Calculated properties

| Formula | Symmetry | Functional | Peak figure of merit with electrons at 600 K for the lattice scaled from 300 K |
|---|---|---|---|
| Y3GaS6 | No. 36 | derived from AMSET without the carriers' screening of phonons (r2SCAN's bands fitted to HSE06's, with spin-orbit coupling), and from the phonons' Boltzmann equation (r2SCAN) | 0.211 |